Calculated properties

Within ωB97M-V/SMD//B3LYP-D4, aqueous-phase scission of the silicon–germanium bond in Si(GeH3)(OH)2-GeH3 (a molecular model for SiGe) by H3PO4 (3 further explicit waters, etchant at 1 mol/L, associative path) (remark: this method missed its lab check) is found to have an electronic energy of the product complex relative to the separated reactants of -141.7 kJ/mol. Within ωB97M-V/SMD//B3LYP-D4, aqueous-phase scission of the silicon–oxygen bond in Si(OSiH3)2Cl-OSiH3 (a molecular model for SiO2) by the HF2⁻ ion (3 further explicit waters, etchant at 1 mol/L, associative path) (remark: this method missed its lab check) is found to have an electronic energy of the product complex relative to the separated reactants of -87.1 kJ/mol. Within ωB97M-V/SMD//B3LYP-D4, the cleavage of the B–O bond in the borosilicate glass model cluster B(OH)2–OSi(OH)3 by aqueous H3PO4 in the presence of H3O⁺ (3 further explicit waters, etchant at 1 mol/L, its parts already together, associative path) (remark: this method missed its lab check) is found to have an electronic energy of the product complex relative to the separated reactants of -29.8 kJ/mol. Si–O bond cleavage in Si(OH)2F-OSi(OH)3 (a cluster model of SiO2) by HF together with H3O⁺ in aqueous solution (3 further explicit waters, etchant at 1 mol/L, its parts already together, associative path) was studied in ωB97M-V/SMD//B3LYP-D4 (remark: this method missed its lab check), where its electronic energy of the product complex relative to the separated reactants equals -64.7 kJ/mol.